Simulation summary

According to DFT (PBE), the Mg_Zn⁰ defect in magnesium zinc oxide (MgZnO2) [No. 156] (supercell size: 36 atoms, reference: pure elements) (remark: doubtful: it includes the strain energy of another functional's geometry) has a formation energy of -2.1 eV.
According to DFT (PBEsol), a neutral Cu vacancy in Cu2InAlO4 [P-3m1] (32-atom cell, from the pure elements) (remark: doubtful: it includes the strain energy of another functional's geometry) has a formation energy of 1.3 eV.
At the DFT (PBEsol) level, a neutral vanadium-on-Nb antisite (site 3 of 3) in niobium vanadium selenide (Nb3VSe8) [No. 156] (supercell size: 36 atoms, reference: pure elements) (remark: doubtful: it includes the strain energy of another functional's geometry) shows a formation energy of 0.7 eV.
At the DFT-LDA level, the S_Se⁰ defect (site 4 of 5) in TiSn2SSe5 [No. 156] (supercell size: 36 atoms, reference: pure elements) (remark: doubtful: it includes the strain energy of another functional's geometry) shows a formation energy of -0.6 eV.
At the BLYP level, the Va_Pd⁰ defect (site 2 of 3) in Y-Pd compound Y3Pd4 [No. 148] (in the palladium-rich limit, using a cell of 28 atoms) (remark: doubtful: it includes the strain energy of another functional's geometry) shows a formation energy of 1.5 eV.
At the SevenNet-0+D3(BJ) (machine-learned potential) level, the S_Se⁰ defect in In2Ga2S3Se [No. 156] (referenced to the elemental phases, 32 atoms per supercell, biaxial ε∥ = +1.5% in (0001)) shows a formation energy of -0.3 eV.
At the MACE-MPA-0+D3(BJ) (machine-learned potential) level, the Va_As⁰ defect in w-BAs (in the boron-rich limit, using a cell of 36 atoms) shows a formation energy of 4.0 eV.
At the r²SCAN+D4 level, a neutral P interstitial in Ga4NP3 [P-4m2] (32-atom cell, from the pure elements) shows a formation energy of 1.4 eV.